Simulation summary

HSE06 hybrid DFT gives Er_Sb in antimonselite (antimony(III) selenide) (4c Wyckoff site, 6 Se neighbors, mean distance 2.95 Å) a distance from the Er atom to its nearest neighbour, Se (charge +2) of 2.85 Å, a displacement of the Er atom from the lattice site (charge +2) of 0.72 Å, a distance from the Er atom to its nearest neighbour, Se (charge 0) of 2.85 Å, a displacement of the Er atom from the lattice site (charge 0) of 0.37 Å, a distance from the Er atom to its nearest neighbour, Se (charge -2) of 2.80 Å and a displacement of the Er atom from the lattice site (charge -2) of 0.41 Å.
ωB97M-V/SMD//B3LYP-D4 with no outer waters predicts that the uncharged aqueous species [Cu(C2H2O2S)(H2O)3] (square pyramidal, doublet, ligand bound by 1 carboxyl O and 1 thiol S; ligand, in any protonation state: thioglycolate) has an intrinsic atomic orbital charge on Cu of 1.25 e, an intrinsic atomic orbital charge on the thioglycolate ligand of -1.45 e, a mean intrinsic atomic orbital charge per water ligand of 0.07 e, an intrinsic atomic orbital charge on the most positive H of 0.438 e and a spin population on Cu of 0.63.
r²SCAN+rVV10//rev-vdW-DF2 gives the elementary step CH2CCH2* + * → CH2CCH* + H* on Mo(111) (remark: not checked against measurements) a reaction energy (each species adsorbed separately) of -0.90 eV.
PBE0-D3(BJ)/SMD//B3LYP-D4 with 12 explicit outer waters predicts that [Ir(OH)2(H2O)4]²⁺(aq) ⇌ [Ir(OH)3(H2O)3]⁺(aq) + H⁺(aq) (remark: the same calculation in ωB97M-V/SMD missed its lab check; the method's mean absolute error on like measurements is 2.2 log units) has a pKa at 25 °C of 0.3.
binary-encounter-Bethe (BEB) theory on Hartree-Fock orbitals with an ωB97M-V threshold predicts that gaseous ZrF2(NMe2)2 (name: bis(dimethylamido)difluorozirconium) (remark: not checked against measurements; Hartree-Fock's electronic state may differ from DFT's) has an electron-impact ionization rate coefficient (Maxwellian electrons, kT = 2 eV) of 4.7e-16 m³/s, an electron-impact ionization rate coefficient (Maxwellian electrons, kT = 3 eV) of 3.4e-15 m³/s, an electron-impact ionization rate coefficient (Maxwellian electrons, kT = 5 eV) of 2.2e-14 m³/s and an electron-impact ionization rate coefficient (Maxwellian electrons, kT = 10 eV) of 1.2e-13 m³/s.
ωB97M-V//ωB97X-D3(BJ) predicts that the gas-phase dissociation GeCl3(NHtBu)⁻ → GeCl2(NHtBu) + Cl⁻ (remark: not checked against measurements) has a dissociation energy at 0 K of 1.65 eV.
LAK on r²SCAN geometries gives a Ga atom (bonded to 4 O at 1.82 to 1.85 Å) in amorphous indium gallium zinc oxide with an atomic ratio of In:Ga:Zn = 1:2:1 (pristine, quenched model 2) (remark: such values missed their lab check; a learned potential made the glass) a quadrupole coupling C_Q of ⁷¹Ga of -5.6 MHz.
ωB97M-V//ωB97X-D3(BJ) predicts that the H⁻ + Sc channel in DEA to gaseous ScH (remark: not checked against measurements; a ground state's spin is unsure; spin-contaminated) has a thermochemical threshold energy at 0 K of 1.52 eV.
ωB97M-V//ωB97X-D3(BJ) gives the gas-phase dissociative ionization e⁻ + CrOF → CrF⁺ + O + 2 e⁻ (remark: not checked against measurements; unsure, as CCSD(T) disagrees) a thermochemical threshold energy at 0 K of 12.82 eV.
harmonic transition-state theory on r²SCAN+rVV10//rev-vdW-DF2 gives the surface reaction SiH3CH3_ads → CH3_ads + SiH3_ads on TaSi2(10-12), Si termination (remark: the same calculation in rev-vdW-DF2 missed its lab check on barriers; only an estimate, as no saddle converged; a reactant or product has no intact minimum; further bonds break past the saddle) a log10 of the backward rate constant in s⁻¹ (300 °C, per site at unit coverages) of -0.9.
GGA-PBEsol predicts that BaMo3Se3 in P63/m (structure optimized with r2SCAN) has a mean Fermi velocity of 3.94 ×10⁵ m/s.
ωB97X-D3(BJ) gives gaseous Hf(NEt2)2⁻ (doublet, anion of: bis(diethylamido)hafnium) (remark: more diffuse functions might bind the anion more) a zero-point energy of 7.519 eV.
PBE0-D3(BJ)//ωB97X-D3(BJ) gives gaseous In(allyl)Me (name: (allyl)(methyl)indium) (remark: not checked against measurements; a structure keeps a stray imaginary mode) an adiabatic electron affinity of 1.53 eV and an anion vertical detachment energy of 2.01 eV.
rev-vdW-DF2//PBE0-D3(BJ) gives the gas-phase reaction Al(hfac)Cl2 → Al(hfac)Cl + Cl (hfac: hexafluoroacetylacetonate) (remark: not checked against measurements) a reaction enthalpy at 298 K of 433.4 kJ/mol.
r²SCAN-D4//ωB97X-D3(BJ) predicts that gaseous MgCl(NCO) (name: chloro(isocyanato)magnesium) (remark: not checked against measurements) has a vertical ionization energy of 10.23 eV, an adiabatic ionization energy of 10.20 eV, a vertical electron affinity of 0.57 eV, an adiabatic electron affinity of 1.25 eV and an anion vertical detachment energy of 2.04 eV.
harmonic transition-state theory on rev-vdW-DF2 gives Ru(CH2CHCHCH2)(CO)* dissociation into Ru(CO)* and CH2CHCHCH2* on Ru(0001) (remark: this method missed its lab check on barriers) a log10 of the forward rate constant in s⁻¹ (200 °C) of 6.9, a log10 of the forward rate constant in s⁻¹ (300 °C) of 7.9, a log10 of the forward rate constant in s⁻¹ (400 °C) of 8.7 and a log10 of the backward rate constant in s⁻¹ (300 °C, per site at unit coverages) of 9.3.